First-principles data

DFT (PBEsol) predicts that O diffusion along the Σ9 (114)[1-10] symmetric tilt grain boundary in bcc Nb (remark: the same calculation in r2SCAN missed its lab check) has a ΔE_sub of O relative to the most stable O state there of 0.37 eV and a ΔE(O_i) relative to the most stable O state there of 0.00 eV.
optB88-vdW//rev-vdW-DF2 gives the dissociation of adsorbed Al(CH3)2Cl into adsorbed Al(CH3)Cl and CH3 on Al-terminated Al3Ti(110) with 15.0 preadsorbed F atoms per nm² (supercell area of 1.4 nm²) (remark: the same calculation in rev-vdW-DF2 missed its lab check on clean surfaces' barriers; the surface itself rearranges; the layer rearranges into a higher form than its reference, and a lower one may exist; the layer has a lower arrangement that the search missed; the barrier may be too high, as the path starts above the reactants' lowest state; may include a further rebuilding of the surface) an activation energy (E_a) relative to the adsorbed reactant state of 1.46 eV.
r2SCAN molecular dynamics gives the recoil ejection of TiF2 from the surface of initially clean TiN(100) in which N is replaced by 3 F, 1.4 per square nanometre (TiF2 (bridging ligands included) given a 9.158 eV kick normal to and out of the surface, 4 Ti-N and 4 F-Ti bonds to the surface, Ti lying 1.79 Å below the top atom, 0.71 nm² lateral cell, 0 K, one MD run) a magnetization integrated over the atomic spheres of the TiF2 at 13.09 fs of 0.00 Bohr magnetons, a magnetization integrated over the atomic spheres of the TiF2 at 23.87 fs of 0.70 Bohr magnetons, a magnetization integrated over the atomic spheres of the TiF2 at 40.28 fs of 1.00 Bohr magnetons, a magnetization integrated over the atomic spheres of the TiF2 at 59.06 fs of 1.28 Bohr magnetons, a magnetization integrated over the atomic spheres of the TiF2 at 81.52 fs of 1.43 Bohr magnetons and a magnetization integrated over the atomic spheres of the TiF2 at 106.78 fs of 1.40 Bohr magnetons.
RPBE on r2SCAN geometries gives the recoil ejection of O from the surface of reconstructed (001) facet of bare monoclinic ZrO2 (outermost O atom with 2 O-Zr bonds to the surface, recoil along the outward surface normal, 1.07 nm² cell, 0 K) (remark: not checked against measurements) an energy required to fully detach neutral O without re-optimisation of any atomic positions of 8.91 eV.
r2SCAN meta-GGA gives interstitial Rh in amorphous Al3O3N (+1 charge state, average over supercells) (remark: a learned potential made the glass) a QTAIM charge of Rh at the start of migration of 0.05 e, a M_tot (initial state of migration) of 0.0 Bohr magnetons, a first-neighbor distance of Rh at the starting point of the migration path of 2.08 Å and a lattice strain energy of the amorphous network before the migration jump of 2.44 eV.
ωB97M-V//r2SCAN+rVV10 gives the reaction Cd(CO)* + 2 F* → Cd vacancy + CdF2(CO)(g) at a top Cd atom (originally bonded to 7 F) on (111) CdF2 surface (1.50 nm² supercell) (remark: not checked against measurements) an etch product desorption energy of 4.84 eV.
PBE0-D3(BJ)/SMD//B3LYP-D4 gives the Si–N bond-breaking reaction of Si(NHSiH3)(NH2)2-NH2 (a cluster representing silicon nitride) with HF and HCl in water (associative mechanism, 3 additional explicit waters, preformed etchant complex at 1 mol/L) (remark: this method missed its lab check; in ωB97M-V/SMD it lies below a neighboring minimum, so is no barrier from that side) a Gibbs energy ΔG at 25 °C of transition state 2 (2 hydrogen transfers) referenced to infinitely separated reactants of -56.1 kJ mol⁻¹.
HSE06 hybrid DFT gives a Rh-for-Al substitution (RhAl) in corundum (aluminum oxide) (charge -2, spin 1, about C3 symmetry, nucleus: O with 4 Al at 1.80 to 2.08 Å, 4.25 Å from the atom with the most spin, mean of 3 alike) (remark: the sign means little, as η is near 1) an eQV_zz/h at the ¹⁷O nucleus of -2.24 MHz and an EFG asymmetry (V_xx − V_yy)/V_zz of 0.92.